Computed values

Within r²SCAN+rVV10, amorphous SnO2-In2O3-Ga2O3-WO3 (23 mol% WO3, 20.3 mol% In2O3 and 14.9 mol% Ga2O3, balance SnO2) (remark: a learned potential made the glass) is found to have a density ρ of 6.42 g/cm3. Within r²SCAN+rVV10, amorphous In64Zn21Ga9Sn6 oxide (remark: a learned potential made the glass) is found to have a density ρ of 6.56 g/cm3. Within r²SCAN+rVV10, amorphous As30Ge30Te28Se12 (remark: a learned potential made the glass) is found to have a density ρ of 5.063 g/cm3, an E-modulus of 26.115 GPa, a mean coordination number of 2.900, an average bond length of 2.540 Å and a formation energy of 0.029 eV per atom. Within r²SCAN+rVV10, amorphous SiO2/Ga2O3-doped In2O3 (14.8 mol% SiO2 and 6.5 mol% Ga2O3) (remark: a learned potential made the glass) is found to have a density ρ of 6.489 g/cm3, an E-modulus of 106.781 GPa, a ⟨CN_cation⟩ of 5.447, an average bond length of 2.116 Å and a formation energy of -1.908 eV per atom. amorphous Al2O3-SiO2-BaO (32.3 mol% BaO and 24.2 mol% Al2O3, balance SiO2) was studied in r²SCAN+rVV10 (remark: a learned potential made the glass), where its density ρ equals 3.52 g/cm3. Within r²SCAN+rVV10, amorphous Al2O3-ZnO-P2O5 (42.5 mol% ZnO and 10.2 mol% P2O5, balance Al2O3) (remark: a learned potential made the glass) is found to have a density ρ of 3.446 g/cm3, an E-modulus of 110.649 GPa, a ⟨CN_cation⟩ of 4.290, an average bond length of 1.814 Å and a formation energy of -2.733 eV per atom. amorphous Hf0.34Al0.31Si0.29La0.06O1.48N0.22 was studied in r²SCAN+rVV10 (remark: a learned potential made the glass), where its density ρ equals 5.518 g/cm3, its E-modulus equals 131.367 GPa, its ⟨CN_cation⟩ equals 5.104, its average bond length equals 1.968 Å and its formation energy equals -3.071 eV per atom. Within a learned potential, amorphous Al55Si45 oxynitride with 36% N is found to have a density ρ of 2.824 g/cm3, a number density of 84.054 atoms/nm³ and a ⟨CN_cation⟩ of 4.147. amorphous Te40Si38Ge22 was studied in r²SCAN+rVV10 (remark: a learned potential made the glass), where its density ρ equals 4.476 g/cm3, its E-modulus equals 39.598 GPa, its mean coordination number equals 3.190, its average bond length equals 2.513 Å and its formation energy equals 0.094 eV per atom. Within r²SCAN+rVV10, amorphous MgO/Al2O3/B2O3-doped SiO2 (8.7 mol% MgO, 4.3 mol% Al2O3 and 4.3 mol% B2O3) (remark: a learned potential made the glass) is found to have a density ρ of 2.264 g/cm3, an E-modulus of 70.516 GPa, a ⟨CN_cation⟩ of 3.976, an average bond length of 1.654 Å and a formation energy of -2.935 eV per atom. Within DFT-r2SCAN, amorphous Fe73B22Mo5 (remark: a learned potential made the glass) is found to have a density ρ of 7.470 g/cm3, a mean coordination number of 12.2, an average bond length of 2.482 Å and a formation energy of 0.037 eV per atom. Within r²SCAN+rVV10, amorphous ZnO-Ga2O3 (31.6 mol% Ga2O3, balance ZnO) (remark: a learned potential made the glass) is found to have a density ρ of 5.26 g/cm3. amorphous ZnO-SnO2-GeO2 (16 mol% SnO2 and 9 mol% GeO2, balance ZnO) was studied in r²SCAN+rVV10 (remark: a learned potential made the glass), where its density ρ equals 5.703 g/cm3, its E-modulus equals 101.631 GPa, its ⟨CN_cation⟩ equals 4.511, its average bond length equals 1.985 Å and its formation energy equals -1.639 eV per atom. Within a learned potential, amorphous Al2O3-SrO-SiO2 (34.2 mol% Al2O3 and 26.8 mol% SiO2, balance SrO) is found to have a density ρ of 3.275 g/cm3, a number density of 71.152 atoms/nm³ and a ⟨CN_cation⟩ of 4.963. amorphous Hf78La22 oxynitride with 44% N was studied in r²SCAN+rVV10 (remark: a learned potential made the glass), where its density ρ equals 8.893 g/cm3, its E-modulus equals 131.108 GPa, its ⟨CN_cation⟩ equals 5.928, its average bond length equals 2.230 Å and its formation energy equals -2.812 eV per atom. amorphous Si0.59Ca0.41O0.85N0.5 was studied in r²SCAN+rVV10 (remark: a learned potential made the glass), where its density ρ equals 2.910 g/cm3, its E-modulus equals 97.613 GPa, its ⟨CN_cation⟩ equals 4.891, its average bond length equals 2.074 Å and its formation energy equals -2.472 eV per atom.